Computed values

With revM11, we obtain for SnZnCdO4 (space group #74) a calculated band gap of 7.73 eV.